DFT results

Crystal & Space group & Case & Theory & Remark & Activation energy of diffusion at a fixed vacancy concentration [eV] \\
\hline
TiRu & Pm$\bar{3}$m & vacancy-mediated molybdenum diffusion, on Ru's site, paired with a vacancy of Ru & r2SCAN & this method missed its lab check; an upper bound & 4.30 \\
WC & P$\bar{6}$m2 & vacancy-mediated silver diffusion, on W's site, paired with a vacancy of W & RPBE on r2SCAN geometries & the same calculation in r2SCAN missed its lab check & 2.88 \\